Compound  Case  Theory  Remark  Result
the aqueous cleavage of the Si-Br bond of Si(SiH3)3-Br (a cluster model of silicon after a halogen's etch) by water  4 further explicit waters, in pure water, associative path  LC-ωPBE-D3(BJ)/SMD//B3LYP-D4  this method missed its lab check; no saddle was found, so a constrained structure stands in for it  ΔG_TS1 relative to the sum of the isolated reactants (Si–O bond making, T = 25 °C) 35.8 kJ/mol
the aqueous cleavage of the Si-Si bond of SiF3-SiH2PH2 (a cluster model of phosphorus-doped silicon) by F⁻  3 further explicit waters, etchant at 1 mol/L, associative path  ωB97M-V/SMD//B3LYP-D4  this method missed its lab check; no saddle was found, so a constrained structure stands in for it  ΔG_TS1 relative to the sum of the isolated reactants (Si–F bond making, T = 25 °C) 26.9 kJ/mol
the aqueous cleavage of the In-As bond of In(OH)2(H2O)-AsH2 (a cluster model of InAs) by HCl  3 further explicit waters, etchant at 1 mol/L, its parts already together, a path on which the metal first binds the new group  DLPNO-CCSD(T)/CBS//B3LYP-D4 plus ωB97M-V/SMD solvation  this method missed its lab check; includes the metal's uptake of water; the metal may hold too few waters  free energy of activation for step 1 (In-O bond rupture with In-Cl bond formation) relative to the separate reactants at 25 °C -35.9 kJ/mol; ΔG(IM2) relative to isolated reactants (bond unbroken, new metal-bound group other than H₂O, T = 25 °C) -22.0 kJ/mol; ΔGPC relative to isolated reactants (T = 25 °C) -29.5 kJ/mol
aqueous acid hydrolysis (H3O⁺) of the Si-O bond joining Si(OH)3 and OSi(CH3)3 in a silylated-oxide or low-k-film cluster model  3 added explicit waters, c(etchant) = 1 mol/L, along the associative path  PBE0-D3(BJ)/SMD//B3LYP-D4  this method missed its lab check; in ωB97M-V/SMD it lies below a neighboring minimum, so is no barrier from that side; probably too high, as the hydronium must stay beside the bond  Gibbs energy change at 25 °C on going from the separated reactants to transition state 1 (Si-O formation accompanied by 2 H transfers) 81.9 kJ/mol
the aqueous oxidation of the Si-H bond of SiH(GeH3)(OH)-H (a cluster model of SiGe) by H2O2  3 further explicit waters, etchant at 1 mol/L, multistep oxidation  LC-ωPBE-D3(BJ)/SMD//B3LYP-D4  this method missed its lab check; in ωB97M-V/SMD it lies below a neighboring minimum, so is no barrier from that side  Gibbs energy change at 25 °C on going from the separated reactants to transition state 1 (Si-O formation accompanied by 2 H transfers) 76.1 kJ/mol
oxidative attack of H2SO5 on the Si–Ge bond of the Si(GeH3)2(OH)–GeH3 cluster model of SiGe in water  3 more explicit waters, c(etchant) = 1 mol/L, etchant preassembled, oxidation in multiple steps  ωB97M-V/C-PCM//B3LYP-D4  this method missed its lab check; in ωB97M-V/SMD it lies below a neighboring minimum, so is no barrier from that side  Gibbs energy change at 25 °C on going from the separated reactants to transition state 1 (Si-O formation accompanied by 2 H transfers) 76.1 kJ/mol
aqueous Si-O scission with F⁻ as the etching species (SiF3-OSiH3 cluster for SiO2)  no extra explicit waters, [etchant] = 1 mol/L, by an associative mechanism  DLPNO-CCSD(T)/CBS//B3LYP-D4 plus ωB97M-V/SMD solvation  this method missed its lab check; the vibrations don't confirm a saddle; with so few waters the separated reactants lie too high, so the etchant seems too reactive  ΔG_TS1 relative to the sum of the isolated reactants (Si–F bond making, T = 25 °C) 19.4 kJ/mol
HF-induced splitting of Sc(OH)2(H2O)-NHSc(OH)2(H2O) (ScN model cluster) at its Sc–N bond under aqueous conditions  pathway with the entering group first bound to the metal, at 1 M etchant with 3 more explicit waters  ωB97M-V/C-PCM//B3LYP-D4  this method missed its lab check; includes the metal's uptake of water; the metal may hold too few waters; forms with a further bridge, which can be much lower, were left out  ΔG_TS1 relative to the sum of the isolated reactants (Sc–F bond making, T = 25 °C) -79.4 kJ/mol; Gibbs free energy of TS2 (Sc–N bond cleavage with H transfer) relative to the separated reactants at 25 °C -83.4 kJ/mol; ΔGPC relative to isolated reactants (T = 25 °C) -204.5 kJ/mol
aqueous-phase Si–Si bond scission in the SiH(SiH3)F-SiH3 cluster model of Si through acid hydrolysis by H3O⁺  3 added explicit waters, c(etchant) = 1 mol/L, along the associative path  DLPNO-CCSD(T)/CBS//B3LYP-D4 plus ωB97M-V/SMD solvation  this method missed its lab check; no saddle was found, so a constrained structure stands in for it; probably too high, as the hydronium must stay beside the bond  ΔG_TS1 relative to the sum of the isolated reactants (Si–O bond making, T = 25 °C) 74.4 kJ/mol
oxidation of the Si–C bond in Si(OH)2F-CH3 (a cluster model of a low-k organosilicate dielectric) by aqueous H2O2  3 extra explicit H2O, [etchant] = 1 M, multistep oxidation pathway  r2SCAN-D4/SMD//B3LYP-D4  this method missed its lab check; in ωB97M-V/SMD it lies below a neighboring minimum, so is no barrier from that side  relative Gibbs energy of TS1 (Si-O bond forming and H transfer, 25 °C, separated reactants taken as zero) 49.2 kJ/mol
rupture of the Si–Si bond in SiH(OH)2-SiH3 (a cluster representing silicon) by hydrolysis in aqueous medium with NH3 as promoter  3 added explicit waters, c(etchant) = 1 mol/L, along the associative path  PBE0-D3(BJ)/SMD//B3LYP-D4  this method missed its lab check; in ωB97M-V/SMD it lies below a neighboring minimum, so is no barrier from that side  ΔG_TS1 relative to the sum of the isolated reactants (Si–O bond making, T = 25 °C) 47.9 kJ/mol; free energy of the hydrogen-transfer transition state TS2 with respect to the isolated reactants at 25 °C 43.7 kJ/mol
Ge–Ge oxidation in Ge(GeH3)(OH)2–GeH3 (Ge cluster model) by CH3CO3H(aq)  3 extra explicit H2O, [etchant] = 1 M, multistep oxidation pathway  ωB97M-V/C-PCM//B3LYP-D4  this method missed its lab check  relative Gibbs energy of TS1 (Ge-O bond forming and H transfer, 25 °C, separated reactants taken as zero) 78.7 kJ/mol; Gibbs free energy of the intermediate (adduct) relative to the separated reactants at 25 °C 27.6 kJ/mol
the aqueous cleavage of the Si-Si bond of SiH3-SiH3 (a cluster model of silicon) by HF2⁻  1 further explicit water, etchant at 1 mol/L, associative path  r2SCAN-D4/SMD//B3LYP-D4  this method missed its lab check; in ωB97M-V/SMD it lies below a neighboring minimum, so is no barrier from that side; the vibrations don't confirm a saddle; with so few waters the separated reactants lie too high, so the etchant seems too reactive  ΔG_TS1 relative to the sum of the isolated reactants (Si–F bond making, T = 25 °C) 59.2 kJ/mol
aqueous Si-Ge scission with F⁻ as the etching species (Si(OH)F2-GeH3 cluster for SiGe)  3 added explicit waters, c(etchant) = 1 mol/L, along the associative path  ωB97M-V/C-PCM//B3LYP-D4  this method missed its lab check; in ωB97M-V/SMD it lies below a neighboring minimum, so is no barrier from that side  ΔG_TS1 relative to the sum of the isolated reactants (Si–F bond making, T = 25 °C) 12.8 kJ/mol; ΔG‡ for H transfer via TS3 measured from the separated reactants at 25 °C 11.8 kJ/mol; ΔG(TS4) vs. separated reactants (H transfer, 25 °C) 21.0 kJ/mol
aqueous cleavage of the Ge-Si bond of GeH2-Si on an edge of a ten-atom cage cut from silicon and capped with H, as on a (100) face, with Si elsewhere (a cluster model of SiGe) by OH⁻  explicit solvation by 3 extra waters, 1 molar etchant, direct channel, not via an adduct  r2SCAN-D4/SMD//B3LYP-D4  this method missed its lab check; no saddle was found, so a constrained structure stands in for it  Gibbs free energy ΔG of transition state 1 (where Ge–O forms, Ge–Si breaks and H is transferred) relative to the reactants at infinite separation at 25 °C 103.2 kJ/mol
the aqueous cleavage of the Si-H bond of SiF3-H by HF2⁻ with NH4⁺  3 further explicit waters, etchant at 1 mol/L, its parts already together, associative path  ωB97M-V/C-PCM//B3LYP-D4  this method missed its lab check; no saddle was found, so a constrained structure stands in for it  relative Gibbs energy of TS1 (Si-O bond forming and H transfer, 25 °C, separated reactants taken as zero) 36.6 kJ/mol